We ran RPBE on the (10-11) face of Mo-Sn compound MoSn2 [P6_222, no. 180] and found that its H adsorption energy (RPBE) is -0.41 eV, its RPBE Ead(OH) is -0.12 eV and its H adsorption energy minus OH adsorption energy (RPBE) is -0.30 eV.
When the (11-20) face of rhombohedral GeSe is calculated with r2SCAN+rVV10, the γ_surf is 0.45 J/m2.
We ran r²SCAN on the (11-21) face of Ti5Si3O [P6_3/mcm, no. 193] and found that its γ_surf is 2.21 J/m2.
When magnesium nickel oxide (Mg2NiO4) [Cmmm, no. 65] is calculated with HSE, the ΔEf is -1.98 eV atom⁻¹.
When rubidium vanadium sulfide (RbV12S4) [Cmmm, no. 65] is calculated with r²SCAN (remark: the magnetic order is undecided), the total magnetic moment per atom is 0.04 μB per atom.
When ThV53 [Pm-3m] is calculated with GGA-PBEsol, the total magnetic moment per atom is 0.00 μB per atom.
When BiSn2Co3VTaTi [Cm, no. 8] is calculated with HSE, the computed minimum vertical gap between the valence and conduction bands is 1.49 eV.
We ran HSE on Na2DyTcO6 [P21/c] (remark: 4f levels left out) and found that its computed energy band gap is 2.20 eV.
We ran r2SCAN+rVV10 on nickel tin fluoride (NiSnF8) [C2/m, no. 12] and found that its maximum magnetic moment on an individual atom is 0.75 μ_B and its saturation magnetic polarisation Js is 0.00 T.
When Ta49As6Se17 [Pm, no. 6] is calculated with r2SCAN+rVV10, the crystallographic density Dx is 13.39 g cm⁻³, the E_compound − E_competing phases is 38 meV atom⁻¹, the cohesive energy Ec is 7.05 eV atom⁻¹ and the D(EF) is 0.39 per eV per atom.
When Ba3SrO8 [R-3, no. 148] is calculated with r2SCAN+rVV10, the computed energy band gap is 2.88 eV.
When copper silicide (Cu8Si) [I4/mmm, no. 139] is calculated with r²SCAN, the ΔEf is -0.03 eV atom⁻¹.